Relaxed structures from a DFT study of Re on In's site in In2O3 (Ia-3)

They can include metastable forms and reference structures, such as a clean host or a free molecule. Learned potentials proposed many of the starting structures, and made any amorphous part.

A periodic cell (In63O96Re, charge +2, net moment 2 μB), relaxed in HSE06:
160
Lattice="0 -10.157 -10.157 0 -10.157 10.157 -10.157 0 10.157" pbc="T T T"
In -2.193 -10.156 -7.615
O -0.967 -11.577 -6.422
O -1.401 -8.815 -6.047
In -0.002 -15.23 -5.077
In -2.541 -12.362 -5.081
O -1.427 -13.896 -4.114
O -3.655 -8.818 -4.087
O -4.104 -11.588 -3.731
O -1.34 -11.134 -3.657
O -0.976 -6.503 -3.729
In 0 -12.696 -2.885
In -2.193 -15.233 -2.544
In -2.875 -10.167 -2.542
In -2.193 -5.073 -2.549
In -5.077 -12.705 -2.199
In -0.001 -7.614 -2.191
O -3.735 -14.27 -1.436
O -6.429 -11.131 -1.427
O -1.35 -9.179 -1.417
O -0.969 -13.812 -1.341
O -4.104 -8.735 -1.297
O -0.968 -3.657 -1.344
O -1.41 -16.574 -0.964
O -3.662 -11.487 -0.953
O -1.44 -6.402 -0.959
In -2.538 -13.046 0
In -7.629 -12.363 -0.012
In -5.106 -10.168 -0.036
In -0.013 -10.164 -0.003
In -2.532 -7.935 -0.028
In -2.527 -2.873 -0.012
O -3.661 -16.578 0.972
O -1.454 -11.48 0.986
O -6.404 -8.738 1.012
O -3.753 -6.498 1.012
O -1.417 -1.345 0.975
O -0.951 -18.883 1.345
O -4.105 -13.814 1.335
O -6.043 -11.549 1.334
O -4.113 -3.688 1.334
O -1.327 -14.263 1.42
O -8.807 -11.123 1.414
O -1.063 -8.739 1.351
O -1.349 -4.113 1.415
O -3.904 -9.001 1.583
O -6.252 -6.235 1.583
In 0 -12.696 2.199
Re -5.079 -7.618 2.21
In 0 -2.54 2.198
In -2.881 -15.236 2.538
In -7.28 -10.176 2.527
In -2.877 -5.06 2.527
In -2.172 -10.157 2.578
In -5.071 -12.697 2.871
In -10.151 -7.617 2.883
In -0.006 -7.618 2.882
In -5.085 -2.539 2.87
O -3.731 -11.103 3.63
O -5.96 -8.627 3.603
O -4.196 -6.609 3.603
O -6.426 -4.132 3.63
O -4.108 -16.651 3.741
O -1.339 -16.21 3.651
O -6.425 -14.241 3.66
O -9.189 -13.816 3.735
O -0.964 -11.58 3.745
O -8.754 -9.171 3.671
O -1.402 -6.065 3.671
O -3.731 -0.994 3.659
O -3.659 -13.878 4.102
O -6.482 -11.455 4.097
O -1.406 -8.815 4.118
O -8.751 -6.42 4.118
O -3.674 -3.78 4.097
In -2.54 -17.436 5.08
In -5.077 -15.229 5.082
In -0.016 -15.231 5.087
In -7.616 -13.031 5.076
In -2.529 -12.356 5.08
In -10.155 -10.163 5.08
In -5.054 -10.174 5.084
In -7.653 -7.941 5.106
In -2.504 -7.294 5.106
In -5.102 -5.063 5.084
In -7.627 -2.879 5.08
In -5.079 -0.007 5.082
O -8.729 -11.497 6.043
O -3.663 -8.814 6.032
O -6.494 -6.422 6.032
O -6.502 -16.575 6.07
O -1.423 -13.891 6.052
O -6.052 -13.805 6.426
O -4.096 -11.579 6.415
O -6.428 -9.183 6.425
O -9.191 -8.739 6.432
O -0.965 -6.497 6.432
O -3.729 -6.053 6.425
O -6.06 -3.657 6.414
O -6.414 -19.34 6.509
O -3.742 -16.21 6.509
O -8.816 -14.259 6.5
O -1.34 -11.125 6.5
O -8.816 -4.111 6.5
In -5.078 -17.775 7.28
In 0 -12.696 7.276
In -5.078 -7.618 7.261
In -7.281 -15.226 7.615
In -7.963 -10.159 7.613
In -2.874 -10.16 7.623
In -7.282 -5.076 7.623
In -10.155 -17.778 7.966
In -5.079 -12.688 7.958
O -8.806 -16.214 8.74
O -3.727 -14.262 8.73
O -6.421 -11.122 8.722
O -1.339 -9.181 8.74
O -8.817 -6.055 8.74
O -9.187 -11.581 8.815
O -4.105 -8.735 8.796
O -6.052 -6.501 8.796
O -9.188 -1.422 8.812
O -6.052 -16.657 8.86
O -8.717 -18.991 9.198
O -6.495 -13.905 9.204
O -3.66 -11.502 9.184
O -8.747 -8.818 9.193
O -6.496 -3.734 9.184
In -7.625 -17.458 10.129
In -5.05 -15.224 10.121
In -10.143 -15.228 10.154
In -7.618 -12.347 10.157
In -5.076 -10.15 10.154
In -0.007 -10.164 10.153
In -2.537 -7.957 10.16
In -7.619 -7.279 10.16
In -10.149 -5.072 10.153
In -5.08 -5.086 10.154
O -8.702 -13.912 11.144
O -6.495 -8.815 11.129
O -8.739 -3.734 11.132
O -9.094 -16.654 11.508
O -6.051 -11.579 11.492
O -9.205 -6.51 11.502
O -8.829 -11.13 11.577
O -3.725 -9.186 11.576
O -6.431 -6.05 11.575
In -5.078 -7.618 12.357
In -7.985 -15.235 12.735
In -7.275 -10.156 12.695
In -7.963 -5.08 12.699
O -8.817 -9.182 13.808
O -9.193 -13.812 13.902
O -6.048 -8.741 13.899
O -6.497 -11.515 14.259
O -8.755 -6.42 14.266
In -10.141 -10.161 15.244
In -7.616 -7.956 15.237
O -8.733 -11.501 16.208
O -9.18 -8.733 16.585
In -7.964 -10.163 17.764

A periodic cell (In63O96Re, charge +1, net moment 3 μB), relaxed in HSE06:
160
Lattice="0 -10.157 -10.157 0 -10.157 10.157 -10.157 0 10.157" pbc="T T T"
In -2.199 -10.156 -7.61
In 0 -7.617 -7.27
O -0.973 -11.576 -6.423
O -1.436 -8.816 -6.044
In -2.533 -12.362 -5.082
In -0.002 -10.159 -5.072
O -1.417 -13.898 -4.103
O -3.731 -8.809 -4.104
O -4.123 -11.573 -3.737
O -1.359 -11.131 -3.656
O -0.965 -6.49 -3.741
In -2.191 -15.237 -2.543
In -2.895 -10.157 -2.54
In -2.191 -5.077 -2.536
In -0.027 -17.768 -2.224
In -5.05 -12.731 -2.218
O -6.55 -11.04 -1.533
O -3.726 -14.27 -1.419
O -1.359 -9.183 -1.424
O -0.965 -13.824 -1.339
O -4.123 -8.741 -1.343
O -0.958 -3.637 -1.322
O -1.417 -16.585 -0.98
O -3.731 -11.506 -0.975
O -1.417 -6.417 -0.977
In -5.076 -15.234 0.005
In -0.003 -15.249 0.006
In -2.543 -13.041 0.001
In -7.63 -12.36 0.018
In -0.002 -10.155 -0.008
In -5.072 -10.134 0.016
In -2.533 -7.952 0.002
In -0.003 -5.087 0.007
In -2.549 -2.884 0.005
In -0.035 -0.027 0.01
O -6.527 -8.811 0.946
O -3.655 -16.575 0.977
O -1.436 -11.499 0.964
O -3.655 -6.418 0.968
O -1.427 -1.35 0.974
O -0.953 -18.896 1.329
O -4.113 -13.807 1.338
O -6.06 -11.562 1.296
O -0.973 -8.739 1.343
O -4.105 -3.654 1.343
O -1.34 -14.266 1.424
O -8.823 -11.123 1.391
O -3.743 -9.175 1.423
O -6.41 -6.043 1.424
O -1.343 -4.109 1.422
In 0 -12.697 2.19
In -5.077 -7.609 2.2
In -0.012 -2.551 2.206
In -2.883 -15.236 2.539
In -7.287 -10.15 2.539
In -2.199 -10.158 2.53
In -2.88 -5.079 2.539
In -5.081 -12.695 2.872
In -0.012 -7.606 2.871
In -5.077 -2.549 2.878
O -3.732 -11.132 3.647
O -4.113 -16.664 3.739
O -1.34 -16.206 3.653
O -6.42 -14.268 3.658
O -9.18 -13.817 3.734
O -0.953 -11.575 3.748
O -8.822 -9.184 3.656
O -6.056 -8.737 3.721
O -4.105 -6.503 3.734
O -1.343 -6.048 3.655
O -6.41 -4.114 3.654
O -3.743 -0.983 3.654
O -3.655 -13.897 4.1
O -6.498 -11.503 4.083
O -1.427 -8.807 4.104
O -8.736 -6.405 4.104
O -3.655 -3.739 4.109
In -2.543 -17.43 5.076
In -5.076 -15.238 5.072
In -0.003 -15.223 5.071
In -7.614 -13.041 5.079
In -2.542 -12.361 5.068
In -5.074 -10.156 5.071
In -0.035 -10.13 5.067
In -7.619 -7.959 5.079
In -2.549 -7.273 5.072
In -5.069 -5.095 5.074
In -0.003 -5.071 5.071
In -7.578 -2.905 5.077
In -5.072 -0.024 5.061
O -8.737 -11.509 6.049
O -6.486 -16.637 6.066
O -1.417 -13.886 6.057
O -3.647 -8.822 6.053
O -6.507 -6.417 6.053
O -6.047 -13.833 6.419
O -4.086 -11.582 6.416
O -9.184 -8.74 6.42
O -0.958 -6.52 6.399
O -6.038 -3.672 6.418
O -3.726 -16.201 6.496
O -8.813 -14.283 6.51
O -1.294 -11.132 6.5
O -6.414 -9.187 6.494
O -3.729 -6.056 6.502
O -8.806 -4.016 6.497
O -6.551 -19.431 6.61
In -5.05 -17.739 7.295
In -10.154 -12.698 7.279
In -0.027 -12.704 7.301
In -5.076 -7.62 7.279
In -7.275 -15.242 7.618
In -7.955 -10.157 7.617
In -2.875 -10.157 7.617
In -7.275 -5.073 7.617
In -5.076 -12.695 7.955
In -10.154 -7.616 7.955
O -8.806 -16.299 8.737
O -3.729 -14.259 8.732
O -6.414 -11.128 8.74
O -1.294 -9.183 8.734
O -8.813 -6.031 8.724
O -9.142 -1.326 8.737
O -6.038 -16.642 8.816
O -9.184 -11.575 8.815
O -4.085 -8.733 8.818
O -6.047 -6.481 8.815
O -8.569 -19.141 9
O -6.507 -13.897 9.182
O -3.647 -11.492 9.181
O -8.737 -8.806 9.185
O -6.487 -3.677 9.169
In -7.578 -17.409 10.157
In -5.069 -15.219 10.161
In -7.619 -12.355 10.156
In -5.074 -10.158 10.163
In -2.542 -7.953 10.166
In -7.614 -7.273 10.155
O -8.736 -13.909 11.13
O -8.742 -3.73 11.123
O -6.498 -8.811 11.151
O -9.169 -16.691 11.479
O -6.056 -11.577 11.513
O -9.18 -6.497 11.5
O -8.822 -11.131 11.578
O -3.732 -9.183 11.588
O -6.42 -6.047 11.577
In -5.081 -7.62 12.362
In -7.956 -15.236 12.696
In -7.287 -10.164 12.695
In -7.958 -5.079 12.696
O -8.823 -9.192 13.843
O -9.169 -13.78 13.912
O -6.06 -8.752 13.938
O -6.527 -11.503 14.288
O -8.742 -6.427 14.268
In -7.63 -7.954 15.216
O -8.569 -11.331 16.391
O -9.142 -8.832 16.654
Re -7.943 -10.157 17.774

A periodic cell (In63O96Re, charge +2, net moment 2 μB), relaxed in HSE06:
160
Lattice="0 -10.157 -10.157 0 -10.157 10.157 -10.157 0 10.157" pbc="T T T"
In -2.196 -10.181 -7.596
O -0.975 -11.582 -6.46
O -1.404 -8.81 -6.114
In -2.551 -12.363 -5.07
In 0.001 -5.079 -5.079
O -1.418 -13.892 -4.109
O -3.645 -8.817 -4.124
O -4.114 -11.576 -3.731
O -1.349 -11.131 -3.679
O -0.968 -6.506 -3.745
In -2.198 -5.089 -2.551
In -2.199 -15.24 -2.55
In -2.884 -10.155 -2.544
In -5.073 -12.713 -2.207
O -3.728 -14.275 -1.418
O -6.5 -11.141 -1.413
O -1.347 -9.189 -1.423
O -4.114 -8.744 -1.352
O -0.954 -3.648 -1.355
O -0.971 -13.861 -1.346
O -1.409 -16.676 -0.963
O -3.699 -11.509 -0.97
O -1.417 -6.416 -0.976
In -0.001 -15.241 0.015
In -2.546 -13.041 0.001
In -7.582 -12.365 -0.012
In 0.001 -10.157 -0.001
In -5.085 -10.147 -0.006
In -2.537 -7.961 -0.005
In -5.078 -5.079 -0.001
In -2.538 -2.893 -0.028
Re 0.001 0 -0.001
O -1.324 -1.279 0.865
O -3.657 -16.573 0.981
O -1.424 -11.504 0.965
O -6.503 -8.808 0.959
O -3.653 -6.417 0.967
O -0.794 -19.047 1.265
O -4.126 -13.8 1.34
O -6.127 -11.563 1.35
O -8.948 -10.931 1.315
O -0.967 -8.73 1.343
O -4.096 -3.647 1.337
O -1.352 -14.269 1.416
O -3.742 -9.189 1.413
O -6.425 -6.047 1.428
O -1.349 -4.072 1.403
In -0.001 -12.694 2.195
In -5.066 -7.607 2.195
In -0.02 -2.562 2.2
In -2.885 -15.222 2.549
In -2.196 -10.153 2.533
In -7.259 -10.114 2.545
In -2.885 -5.073 2.537
In -5.093 -12.692 2.884
In -10.118 -7.617 2.904
In -0.001 -7.608 2.879
In -5.087 -2.547 2.886
O -1.334 -16.218 3.643
O -3.745 -11.125 3.647
O -4.105 -16.651 3.733
O -6.426 -14.258 3.66
O -9.183 -13.811 3.723
O -0.971 -11.572 3.737
O -8.803 -9.203 3.66
O -6.042 -8.723 3.736
O -4.101 -6.496 3.734
O -1.341 -6.036 3.654
O -6.422 -4.104 3.664
O -3.737 -0.978 3.654
O -3.666 -13.89 4.102
O -6.514 -11.489 4.095
O -1.415 -8.807 4.107
O -8.723 -6.424 4.116
O -3.659 -3.735 4.106
In -2.535 -17.432 5.066
In -5.078 -15.233 5.08
In -7.615 -13.04 5.085
In -2.55 -12.353 5.061
In -10.151 -10.164 5.082
In -5.078 -10.157 5.078
In -0.005 -10.151 5.074
In -7.606 -7.962 5.095
In -2.541 -7.275 5.07
In -5.078 -5.082 5.075
In 0.001 -5.079 5.078
In -7.621 -2.883 5.09
In -5.078 0 5.078
O -6.497 -16.58 6.05
O -1.433 -13.89 6.04
O -8.741 -11.508 6.049
O -3.642 -8.825 6.061
O -6.49 -6.425 6.054
O -6.055 -13.818 6.422
O -4.114 -11.592 6.42
O -9.185 -8.742 6.419
O -0.973 -6.503 6.432
O -6.051 -3.664 6.423
O -6.419 -19.336 6.501
O -3.734 -16.211 6.491
O -8.815 -14.278 6.502
O -1.353 -11.112 6.496
O -6.411 -9.189 6.509
O -3.73 -6.056 6.496
O -8.821 -4.097 6.512
In -5.069 -17.767 7.27
In -10.155 -12.707 7.277
In -0.038 -12.698 7.252
In -5.063 -7.622 7.271
In -7.271 -15.242 7.619
In -7.96 -10.161 7.622
In -2.897 -10.2 7.611
In -7.271 -5.093 7.607
In -10.136 -17.752 7.955
In -5.09 -12.707 7.961
In -10.155 -7.621 7.96
O -3.731 -14.268 8.727
O -6.414 -11.126 8.743
O -8.804 -6.046 8.74
O -6.06 -16.667 8.819
O -8.807 -16.242 8.753
O -9.189 -11.585 8.812
O -1.208 -9.384 8.841
O -4.029 -8.752 8.806
O -6.03 -6.515 8.816
O -9.363 -1.267 8.891
O -6.503 -13.897 9.189
O -3.653 -11.507 9.197
O -8.732 -8.811 9.191
O -6.499 -3.742 9.175
O -8.832 -19.035 9.29
In -10.155 -5.074 10.141
In -7.618 -17.421 10.184
In -7.618 -12.354 10.161
In -5.071 -10.167 10.161
In -2.574 -7.95 10.168
In -7.61 -7.273 10.154
In -5.078 -5.079 10.156
O -8.739 -13.899 11.132
O -6.457 -8.806 11.125
O -8.747 -3.638 11.119
O -9.202 -16.667 11.51
O -6.042 -11.57 11.508
O -9.185 -6.454 11.502
O -8.809 -11.126 11.579
O -3.656 -9.174 11.568
O -6.428 -6.04 11.574
In -5.083 -7.602 12.362
In -7.958 -15.225 12.707
In -7.272 -10.159 12.7
In -7.957 -5.074 12.705
O -8.807 -9.183 13.835
O -9.188 -13.809 13.901
O -6.042 -8.739 13.886
O -6.51 -11.498 14.28
O -8.738 -6.423 14.265
In -7.605 -7.952 15.226
O -8.752 -11.505 16.269
O -9.181 -8.733 16.615
In -7.96 -10.133 17.752
